DFT results

U2ON (space group R-3m, #166)
functional: r2SCAN
ΔH_f: -2.07 eV atom⁻¹

FeSc2GaO6 (space group P-6m2, #187)
functional: r2SCAN+U
ΔH_f: -2.92 eV atom⁻¹

Co2Ni6Al5Si3 (space group R3, #146)
functional: PBE
ΔH_f: -0.62 eV atom⁻¹

Na2CdSnSe4 (space group I-4, #82)
functional: r2SCAN+rVV10
ΔH_f: -0.86 eV atom⁻¹

NdRuSi2 (space group P21/m)
functional: PBE
ΔH_f: -0.82 eV atom⁻¹

Na3Ru4Ge4 (space group I-43m, #217)
functional: r2SCAN
ΔH_f: -0.15 eV atom⁻¹

FrCs2Cd3As3 (space group P-62m, #189)
functional: HSEsol
ΔH_f: -0.44 eV atom⁻¹

ordered K0.5Na0.5Br (space group R-3m, #166)
functional: r2SCAN+rVV10
ΔH_f: -1.88 eV atom⁻¹